Calculated properties

According to CCSD(T)//ωB97X-D3(BJ), the gas-phase dissociative ionization e⁻ + AcOnBu → CH3C(O)OCH2 + nPr⁺ (rearranged) + 2 e⁻ (parent molecule: butyl acetate) (remark: a structure keeps a stray imaginary mode) has a thermochemical threshold energy at 0 K of 11.07 eV.
According to HSE06 hybrid DFT, substitutional As adjacent to an interstitial H atom (As_Ge–H_i) in diamond-cubic germanium (at the measured lattice, charge 0, C3v symmetry, local vibrational mode: the highest of 2, mainly a stretch of Ge-H) (remark: the cell may be too small) has a harmonic wavenumber (64-site cell, one k-point) of 1759 cm-1.
According to r2SCAN+rVV10, a single Cu adatom at a close-packed step on the Ni(100) surface (remark: this method missed its lab check on metal adatoms) has an adsorption energy at the step's foot, from the free atom (negative if bound) of -4.065 eV.
At the HSE06-D3(BJ)//r2SCAN+rVV10 level, the reaction O-H* + SiH3Cl → O-SiH3* + HCl (first ligand exchange) on hydroxylated monoclinic HfO2(-111), with 2.3 terminal OH and 2.3 bridging OH per nm² (1.31 nm² cell) (remark: not checked against measurements) shows an adsorption energy before reaction (negative if bound) of -1.63 eV and a reaction energy (from the separated reactants to the separated products, at the best site found) of -0.60 eV.
At the DD-r2SCAN + one-dimensional multiphonon theory with HSE06 coupling level, Hf-site Ta adjacent to an interstitial H atom (Ta_Hf–H_i) in HZO [Pc, #7] (net spin 1 μB at charge +1 and 0 μB at charge 0, in a metastable form at charge +1) (remark: one charge is never the lowest (negative U); a lower electronic state was found; one vibration describes it poorly; other routes probably dominate; near or past the s-wave limit, so it only shows fast capture; such values missed their lab check badly, and real capture can be far faster) shows a direct multiphonon capture cross-section at 300 K (electron capture at charge +1) of 7.9e-14 cm².
At the r2SCAN+rVV10 level, CaTiO3 perovskite (2 Na_Ca + 1 O vacancy per 8 f.u.) (lowest arrangement found, stress-free, space group P1, pseudocubic axes a ≤ b ≤ c) (remark: not checked against measurements; the perovskite cell's tilts and polarity may come from its cation order) shows a mean bond angle at the anions that join octahedra of 155.1 degrees and a largest deviation of a cell angle from 90° of 0.9 degrees.
According to r2SCAN+rVV10, an AbC–AccA-stacked antiparallel van der Waals heterobilayer of GaSe-type InS on ZrSe2 (sites lettered from the bottom, anions in capitals, strained to a common lattice) (remark: not checked against measurements) has a valence band maximum relative to the vacuum above (at Γ) of -6.100 eV, a share of the valence band maximum on layer 1 from the bottom of 100 %, a share of the valence band maximum on layer 2 from the bottom of 0.00 %, a conduction band minimum relative to the vacuum above (at M) of -5.170 eV, a share of the conduction band minimum on layer 1 from the bottom of 99 % and a share of the conduction band minimum on layer 2 from the bottom of 1 %.
According to r2SCAN ΔSCF on r2SCAN+rVV10 geometries, a C atom (bonded to H, N and C, and to Ru of the surface; one of 2 alike) of intact adsorbed imidazole on bare Ru(0001) (coverage 0.99 per nm²) (remark: not checked against measurements) has a core-level C 1s binding-energy shift (relative to C bonded to H, C and N in gaseous imidazole, a mean over 2 such atoms, after adding the adsorbate-free surface's work function) of -1.10 eV, an initial-state part of the C 1s shift (relative to C bonded to H, C and N in gaseous imidazole, a mean over 2 such atoms, after adding the adsorbate-free surface's work function) of 2.18 eV and a final-state (screening) part of the C 1s shift (relative to C bonded to H, C and N in gaseous imidazole, a mean over 2 such atoms, after adding the adsorbate-free surface's work function) of -3.28 eV.
At the r2SCAN meta-GGA level, Ir on Cd's site in zinc-blende CdS [F-43m] shows a distance from the Ir atom to its nearest neighbour, S (charge 0) of 2.39 Å and a displacement of the Ir atom from the lattice site (charge 0) of 0.04 Å.
At the HSE06 hybrid DFT level, an O vacancy near the interface of SiO2 on Si3N4 (model 2) (3.2 Å into the amorphous SiO2 from interface 1, at a site bonded to 2 Si) (remark: one site in one model; one charge is only metastable; this method missed its lab check) shows a transition level above valence band of amorphous Si3N4 (+1/0) of -0.67 eV, a transition level below conduction band of amorphous Si3N4 (+1/0) of 5.11 eV, a transition level above valence band of amorphous SiO2 (+1/0) of 2.04 eV and a transition level below conduction band of amorphous SiO2 (+1/0) of 5.43 eV.
At the r2SCAN meta-GGA level, an O atom (bonded to 3 In and 1 Ga; 2.82 Å from the defect) at interstitial H (charge -1; as H on metal; nearest metals Ga at 1.5 Å, In at 2.3 Å, Ga at 3.4 Å, Ga at 3.7 Å and Zn at 3.8 Å) in amorphous In-Ga-Zn oxide (In:Ga:Zn = 3:2:1) (remark: such values missed their lab check; a learned potential made the glass; usually not the lowest form at this charge; includes a lasting rearrangement of the glass) shows a quadrupole coupling C_Q of ¹⁷O of 3.48 MHz and a field-gradient asymmetry η of 0.87.
At the r2SCAN meta-GGA level, Sn_i in amorphous Ta2N (relaxed from the largest voids, mean over sites) (remark: this method missed its lab check; a learned potential made the glass; an estimate, as the glass settled further at some sites; single hops understate the barrier to diffusion) shows a solution energy at the easiest hop's saddle (against bulk Sn) of 3.38 eV.
According to RPBE//r2SCAN+rVV10, the reaction Si-H* + TaF5 → Si-TaF4* + HF (ligand exchange on a hydrogen-ended surface) on H-terminated Si(100)-(2×1) with one H per dimer atom (1.18 nm² cell) (remark: not checked against measurements) has an activation barrier (from the adsorbed state) of 1.67 eV, a transition-state energy (relative to the separated reactants) of 1.95 eV, a reverse barrier (from the adsorbed products) of 0.39 eV and an overall barrier (largest rise from any state to a later one, desorption included) of 1.95 eV.
At the transition-state theory with Eckart tunneling on PBE0-D3(BJ)//ωB97X-D3(BJ) level, the gas-phase insertion MoCp2Cl2 + SiH2 → Mo(SiH2Cl)Cp2Cl (remark: the same calculation in ωB97M-V missed its lab check on rates; spin-contaminated; overstated, as the saddle lies below the reactants; may be far slower at low pressure) shows a log10 of the rate constant in cm³ molecule⁻¹ s⁻¹ (100 °C, high-pressure limit) of -9.4, a log10 of the rate constant in cm³ molecule⁻¹ s⁻¹ (200 °C, high-pressure limit) of -9.5, a log10 of the rate constant in cm³ molecule⁻¹ s⁻¹ (300 °C, high-pressure limit) of -10.0 and a log10 of the rate constant in cm³ molecule⁻¹ s⁻¹ (400 °C, high-pressure limit) of -10.6.
At the r2SCAN+rVV10 level, the reaction O-H* + AlMe2Cl → O-AlMe2* + HCl (first ligand exchange) on SiO2(101) (α-cristobalite, 4.9 single silanols/nm²) (1.63 nm² cell) (remark: not checked against measurements) shows an adsorption energy before reaction (negative if bound) of -1.47 eV, a reaction energy (from the separated reactants to the separated products) of -0.79 eV, a reaction energy (from the separated reactants to the adsorbed products, before desorption) of -1.26 eV and a desorption energy of the gaseous product of 0.47 eV.
At the DFT (PBEsol) level, polar orthorhombic (Pca21) ZrO2 with Ca on 6.25% of the cation sites and compensating vacancies on 3.12% of the O sites ((001) film at +2% biaxial strain, one quasi-random Zr30Ca2O62 cell, uniform polarization reversal with oxygen crossing the cation planes, through Pbcm) (remark: the same calculation in r2SCAN+rVV10 missed its lab check; the polar phase is strongly distorted; real films switch at far lower fields) shows an intrinsic coercive field from the path's steepest slope (forward) of 15.3 MV/cm and an intrinsic coercive field from the path's steepest slope (backward) of 17.2 MV/cm.
At the rev-vdW-DF2 level, the reaction Ni(Me-amd)2* → Ni(Me-amd)* + Me-amd* on Al/Ni-terminated NiAl(110) precovered with 1.8 CH3CH(CH2)CH3 per nm² (1.64 nm² cell, Me-amd: N,N'-dimethylacetamidinate) (remark: this method missed its lab check on clean surfaces' barriers; it binds differently on the clean surface) shows an energy of the transition state less that on the clean surface, both relative to the gas of 0.38 eV.
According to r2SCAN meta-GGA, Re substituting for Mo at the Σ5 (310)[001] symmetric tilt grain boundary in bcc Mo (one Re atom per 0.31 nm² of boundary, pulled along its normal at 0 K with the lateral lattice held, 52-site bicrystal 5.2 Å across at its narrowest with boundaries 13 Å apart, strain counted from the clean bicrystal's length) (remark: not fully relaxed) has a radius of the largest void, to the nearest nucleus (at 18% strain) of 3.3 Å and a largest lateral slip between neighbouring atoms (at 18% strain) of 2.4 Å.
According to DD-PBE0 on r2SCAN geometries, amorphous SiOₓ (x = 1.5) containing one interstitial Ti atom (mean over cells' lowest sites) (remark: not checked against measurements; the glass is a bond-switching model; inside a band) has a transition level above valence band (+3/+2) of -0.33 eV.
At the DD-RSH-CAM level, Al-site Rh (Rh_Al) in monoclinic YAl3N4 [Cm, #8] (an ordered alloy, on the 2a site with 4 N neighbours at a mean 1.95 Å) shows a distance from the Rh atom to its nearest neighbour, N (charge +2) of 1.77 Å, a displacement of the Rh atom from the lattice site (charge +2) of 0.55 Å, a distance from the Rh atom to its nearest neighbour, N (charge +1) of 1.90 Å, a displacement of the Rh atom from the lattice site (charge +1) of 0.13 Å, a distance from the Rh atom to its nearest neighbour, N (charge 0) of 1.95 Å and a displacement of the Rh atom from the lattice site (charge 0) of 0.16 Å.
According to HSE06 on r2SCAN geometries, an In atom (bonded to 5 O; 2.82 Å from the defect) at interstitial H (charge +1; as a hydroxyl; nearest metals In at 2.6 Å, In at 2.7 Å, In at 2.8 Å, In at 2.9 Å and In at 3.1 Å) in a-In-Zn-O (cation ratio In:Zn = 5:1) (remark: such values missed their lab check, which had only other elements; a learned potential made the glass) has a quadrupole coupling C_Q of ¹¹⁵In of 248 MHz.
According to r2SCAN meta-GGA, Ga-substituted Si3Ge (P-4m2, 0.694% of Si atoms replaced, dopant density 2.5×10²⁰ cm⁻³) (ordered alloy, periodic array of neutral dopants, site beside 2 Si and 2 Ge, at the undoped r2SCAN lattice, site symmetry mm2, no spin-orbit coupling) (remark: the same calculation in HSE06 missed its lab check; another form is close in energy, and other methods may prefer it) has an optical effective mass along c (undoped host with as many holes in rigid bands) of 0.314 m_e and an optical effective mass perpendicular to c (undoped host with as many holes in rigid bands) of 0.319 m_e.
At the harmonic transition-state theory on rev-vdW-DF2 level, the reaction TaHCp2* → TaCp2* + H* on N-terminated ε-TaN(10-11) (remark: this method missed its lab check on barriers; an adsorbate's ring lies on the surface, and has nearly left its metal) shows a log10 of the forward rate constant in s⁻¹ (200 °C) of 8.8, a log10 of the forward rate constant in s⁻¹ (300 °C) of 9.6 and a log10 of the forward rate constant in s⁻¹ (400 °C) of 10.2.
According to HSE06 on r2SCAN geometries, an O atom (bonded to 3 Ga at 1.85 to 1.89 Å) in a-In-Ga-O (cation ratio In:Ga = 1:5) (defect-free, quenched sample 6) (remark: such values missed their lab check; a learned potential made the glass) has a quadrupole coupling C_Q of ¹⁷O of 6.75 MHz.